Calculated properties

Compound & Symmetry & System & Theory & Remark & Result \\
\hline
Co-on-Ni substitutional defect at a CsCl-type NiAl Σ5 (210)[001] symmetric tilt CSL boundary & - & 1.36 solute atoms per nm² & PBEsol + Landauer transport & the same calculation in r2SCAN missed its lab check on pure metals' clean boundaries; the solute hardly binds there; the solute's site lies off the boundary plane; what a magnetic solute adds depends strongly on the functional; the functionals differ on the solute's moment; may not be converged; its magnetic state is unsure & RA of the spin-up channel alone 1.70 fΩ m²; specific resistance for spin-down electrons 1.70 fΩ m² \\
Ru(acac)2(CO)$_{2}$* → Ru(acac)(CO)$_{2}$* + acac* (acac = acetylacetonate) on Ru(10$\bar{1}$5) with a preadsorbed B layer of 10.6 per nm² & - & 1.69 nm² cell, acac: acetylacetonate & harmonic transition-state theory on rev-vdW-DF2 & this method missed its lab check on clean surfaces' barriers; the surface itself rearranges; the barrier may be too high, as the path starts above the reactants' lowest state; the search may have missed a lower arrangement of the layer; DFT didn't follow the whole path; may be too fast, as any rise to the separated fragments isn't counted & log10 k$_{f}$(200 °C) in s⁻¹ 5.7; log10 k$_{f}$(300 °C) in s⁻¹ 6.9; log10 k$_{f}$(400 °C) in s⁻¹ 7.6 \\
SiH$_{3}$CH$_{3}$* dissociation to SiH$_{2}$CH$_{3}$* and H* on the Co/Si-terminated CoSi(100) surface at a preadsorbed CO coverage of 3.4 nm⁻² & - & 1.17 nm² cell & harmonic transition-state theory on rev-vdW-DF2 & this method missed its lab check on clean surfaces' barriers & log10 k$_{f}$(200 °C) in s⁻¹ 11.4; log10 k$_{f}$(300 °C) in s⁻¹ 11.8; log10 k$_{f}$(400 °C) in s⁻¹ 12.0; lg(k$_{rev}$/s⁻¹) at 300 °C, site-normalised, unit coverages 9.7; log10(reaction probability per collision from the gas) at 300 °C, site blocking by the layer ignored 0.0 \\
gaseous ZrF4(C2H4) & - & name: (ethylene)tetrafluorozirconium & binary-encounter-Bethe (BEB) theory on G0W0 levels//ωB97X-D3(BJ) & not checked against measurements & total ionisation cross section σ$_{ion}$ for 12 eV electrons 0.0141 Å²; total ionisation cross section σ$_{ion}$ for 15 eV electrons 0.357 Å²; total ionisation cross section σ$_{ion}$ for 20 eV electrons 2.74 Å²; total ionisation cross section σ$_{ion}$ for 30 eV electrons 6.97 Å²; total ionisation cross section σ$_{ion}$ for 50 eV electrons 11.2 Å²; total ionisation cross section σ$_{ion}$ for 70 eV electrons 12.9 Å² \\
NH$_{2}$/NH-terminated β-Si$_{3}$N$_{4}$(0001) (6.0 and 6.0 nm⁻², respectively) & - & reaction N-Zr(C5H5)(NH2)(NMe2)* + NH3 → N-Zr(C5H5)(NH2)2* + HNMe2 (co-reactant's ligand exchange; following N-H* + ZrCp(NMe2)3 → N-Zr(C5H5)(NMe2)2* + HNMe2 and then N-Zr(C5H5)(NMe2)2* + NH3 → N-Zr(C5H5)(NH2)(NMe2)* + HNMe2; the grafted Zr is bonded to one NH of the surface), 1.50 nm² cell & r2SCAN+rVV10 & - & highest occupied level of the slab relative to the vacuum level before the reaction -4.47 eV; lowest unoccupied eigenvalue of the slab prior to the step (E$_{vac}$ = 0) -0.78 eV; Δμ$_{⊥}$ per cell (TS minus unreacted surface, positive toward vacuum) 0.13 e Å; net charge on the reacting Zr atom from Hirshfeld population analysis of the transition state 0.95 e \\
hydroxyl-terminated hexagonal La$_{2}$O$_{3}$(0001) with a surface OH density of 10.0 nm⁻² & - & band of the Hf-Cl stretch of Cl bonded to Hf (one mode per cell) at the reacting site after the step O-H* + O-HfCl3* → (O)2HfCl2* + HCl (earlier: HfCl4 binds at O-H and loses Cl as HCl), 1.2 nm² cell & DFT-PBEsol & not checked against measurements; one of several forms of this termination; the product may have lower forms; less sure, as it couples to atoms that were held & per-cell infrared absorption intensity for light polarized normal to the surface 24 km/mol \\
amorphous oxide with a metal composition of In:Ga:Zn = 1:1:2 & - & In atom (neighbours O at 2.14, 2.17, 2.18 and 2.18 Å; H at 2.38 Å; nearest metal Zn at 2.75 Å; 2.02 Å from the defect) with the most spin in its sphere at an O vacancy holding one H (charge 0; as H on metal; the missing O was bonded to 3 In and 1 Zn; nearest metals Zn at 1.9 Å, In at 2.0 Å, In at 2.3 Å, In at 2.6 Å and Zn at 3.7 Å) & LAK on r2SCAN geometries & not checked against measurements; a learned potential made the glass; it may ionize in a larger cell; the isotropic part lacks core polarization; this form is never the stable one in HSE06 & Fermi contact term for ¹¹⁵In 5173 MHz; principal hyperfine parameter A$_{ii}$ of ¹¹⁵In (smallest in magnitude) 5102 MHz; ¹¹⁵In HFCC (intermediate-magnitude principal component) 5108 MHz; ¹¹⁵In HFCC (largest-magnitude principal component) 5309 MHz \\
Ge-substituted AlSb (F-43m, 1.56% Ge occupancy on the Sb site, 2.7×10²⁰ cm⁻³) & - & periodic array of neutral dopants, at the undoped r2SCAN+rVV10 lattice, no spin-orbit coupling & DFT (r2SCAN) & not checked against measurements & E$_{V}$ − E$_{F}$ 0.109 eV; conduction band minimum relative to the Fermi level 1.556 eV \\
polar orthorhombic (Pca21) HfO2 with La on 6.25% of the cation sites and Nb on 6.25% of the cation sites & - & (001) film at -2% biaxial strain, one quasi-random Hf28La2Nb2O64 cell, lowest unconstrained path found for polarization reversal in 32 formula units & r2SCAN+rVV10 & not checked against measurements & ferroelectric switching energy barrier 32.1 meV per formula unit \\
V_O with 2 added Cl near the a-SiO$_{2}$/a-InGaZnO$_{4}$ interface & - & 1.3 Å into the amorphous InGaZnO4 from interface 1 & hybrid DFT (HSE06) & one site in one model; a lower structure may be missing; its depth differs with its charge; not checked against measurements & binding energy against dissociation into 2 free Cl atoms (positive = bound), at E$_{F}$ = E$_{C}$ of amorphous InGaZnO$_{4}$ 3.88 eV \\
wurtzite ZnO alloyed with Be at 8.33% of the cation sites & - & (0001) film at -2% biaxial strain, one quasi-random Zn44Be4O48 cell, uniform polarization reversal through the layered hexagonal structure & DFT (r2SCAN) & the same calculation in r2SCAN+rVV10 missed its lab check; real films switch at far lower fields & intrinsic coercive field from max. dE/dP along the path, forward switching 39.5 MV/cm; E$_{c}$ (intrinsic, max. path slope, backward) 40.1 MV/cm \\
H-covered Ge(111) with one adatom bound to each topmost Ge & - & etch step (*Ge)Ge(OH)3 + H2O(g) → *GeH + Ge(OH)4(g) (H2O breaking the last Ge-Ge back bond; once the site has reacted with 2 H2O), 1.25 nm² cell & HSE06-D3(BJ)//r2SCAN+rVV10 with a ωB97M-V cluster correction & not checked against measurements & reactant adsorption energy (negative if bound) -0.45 eV \\
two-layer MgI$_{2}$ in parallel orientation (bottom layer AbC, top layer BcA) & - & sites lettered from the bottom, anions in capitals & rev-vdW-DF2 with spin-orbit coupling & not checked against measurements & valence band maximum at the Γ point with respect to the top-surface vacuum level -6.163 eV; share of the VBM partial charge density in layer 1 from the bottom 50 %; share of the VBM partial charge density in layer 2 from the bottom 50 %; E$_{CBM}$ at M w.r.t. the vacuum above the top surface -3.108 eV; fraction of the CBM state localized on layer 1 from the bottom 50 %; fraction of the CBM state localized on layer 2 from the bottom 50 % \\
a 6-atom Pt cluster on bare RuO2(110) & - & unreacted with the surface & RPBE & the same calculation in r2SCAN+rVV10 missed its lab check; the slab's magnetism may be an artefact & E$_{upright}$/heaped − E$_{flat}$ -0.39 eV \\
the reaction Hf(CH3O)(MeCp)2(CH2)* → Hf(CH3O)(MeCp)2* + CH2* on Si-terminated HfSi(210) (axes b < c < a) & - & - & optB88-vdW//rev-vdW-DF2 & the same calculation in rev-vdW-DF2 missed its lab check & barrier height from the adsorbed reactant to the transition state 1.16 eV \\
gas-phase dissociative electron attachment e⁻ + NbCl4(OSiMe3) → NbCl4⁻ + OSiMe3 & - & - & B2GP-PLYP-D3(BJ)//ωB97X-D3(BJ) & not checked against measurements & 0 K thermochemical threshold energy 1.83 eV \\
4H-SiC & P63mc & Ga on Si's site next to vanadium (V, which isn't a vacancy) on Si's site, 4H polytype, charge -1, spin 1/2, on the hexagonal site of Si and the quasi-cubic site of Si, about Cs symmetry, nucleus: Si with 4 C at 1.84 to 1.90 Å, 3.12 Å from the atom with the most spin, mean of 2 alike & r2SCAN on HSE06 geometries & - & net unpaired spin inside the atomic Voronoi polyhedron 0.008 electrons \\
CoSi$_{2}$ growth by thermal ALD from the tetramethylethylenediamine complex Co(tmeda)Cl$_{2}$ followed by SiH$_{2}$Cl$_{2}$ on a CoSi$_{2}$(110) surface terminated by both Co and Si & - & doses: 10 Pa for 2 s then 100 Pa for 10 s, with 5 s purges, tmeda: tetramethylethylenediamine & a mean-field microkinetic model on rev-vdW-DF2 (worse than guessing on published processes) & this model missed its lab check; growth from the precursor alone may be false; the model has no sink for the precursor's carbon, so any that stays limits growth; no sign that the precursor is stable; some by-products' volatility is assumed; saturation is unsure, as dense layers rebuild the surface; the precursor may go on decomposing, so the real window may end far lower; a dose's limit may be the assumed depth at some temperatures & maximum ALD window temperature in a 50–400 °C scan 375 °C \\
surface reaction MoN(PF$_{3}$)$_{2}$(ads) → MoN(PF$_{3}$)(ads) + PF$_{3}$(ads) on Mo/N-terminated β-Mo$_{2}$N(001) & - & - & harmonic transition-state theory on RPBE//rev-vdW-DF2 & a ligand is bound by another atom than usual; the barrier may be too low, as DFT didn't follow the whole path; an earlier saddle may be higher & lg(k$_{rev}$/s⁻¹) at 300 °C, site-normalised, unit coverages 4.9 \\
SrZrO$_{3}$ (perovskite, 8 f.u.) with Gd-for-Sr substitution (×2) and Sr vacancy (×1) & - & lowest arrangement found, stress-free, space group Pm, pseudocubic axes a ≤ b ≤ c, single domain at 0 K and fixed strain & DFT-PBEsol & the same calculation in r2SCAN+rVV10 missed its lab check; the cell is polar, so this may be a frozen ferroelectric's response & average static permittivity ⟨ε$_{s}$⟩ 30.1; static dielectric constant along a 32.5; b-axis static dielectric constant 29.6; c-axis static dielectric constant 28.2 \\
hydroxyl-covered wurtzite-type ZnO(0001) bearing 5.6 bridge-bonded OH groups per square nanometer & - & surface Zn atom (bonded to 4 O; 1.3 Å below the adsorbate-free surface's top heavy atom; Zn-O 1.93 to 2.02 Å) beside reacted SiH4 (split into SiH3 (on O) and H (on Zn)), coverage 0.92 per nm² & r2SCAN on r2SCAN+rVV10 geometries & the slab has an unscreened polarization field; other products may be lower & ground-state q$_{Bader}$(Zn) 1.30 e; Bader charge on Zn in the core-hole state, including the charge of the hole 1.89 e \\
V_O near the a-ZrO$_{2}$/a-SiO$_{2}$ interface & - & 1.3 Å into the amorphous ZrO2 from interface 2, at a site bonded to 3 Zr & HISS & one site in one model; the glass itself may hold the carrier; the defect moves or rebonds away from this site; a nearby site is lower; a lower state of another sort isn't counted; a lower structure may be missing; the same calculation in HSE06 missed its lab check & E$_{t}$ − E$_{v}$ (+2/0), a-ZrO$_{2}$ 5.26 eV \\
α-cristobalite SiO2(101) with 4.9 single silanols per nm² & - & band of the torsion of OH bonded to Si (one mode per cell) at the reacting site before the step O-MoCl4* + SiH4 → O-MoHCl3* + SiH3Cl (earlier: MoCl5 binds at O-H and loses Cl as HCl), 1.6 nm² cell & DFT-PBEsol & not checked against measurements & per-cell infrared absorption intensity for light polarized normal to the surface 7.2 km/mol \\
hydroxylated m-HfO$_{2}$($\bar{1}$11) slab, 2.3 OH nm⁻² terminal and 2.3 OH nm⁻² bridging & - & one impact of a neutral 50 eV Ar atom, incident along the normal, aimed at a point 0.1 Å from the highest Hf atom, on a line that passes 1.78 Å from O 0.7 Å below the top and 0.10 Å from Hf 1.7 Å below the top, slab at 0 K, at the moment of the greatest force on the projectile & RPBE on r2SCAN geometries & not checked against measurements; the pseudopotentials make the closest collision's repulsion too high; one trajectory, not a mean & PE vs. resting slab + distant projectile 41.57 eV \\